Simulation summary

formula & theory & calculated bandgap energy [eV] \\
\hline
monoclinic Ba$_{2}$TiO$_{4}$ & DFT-HSE06 & 5.74 \\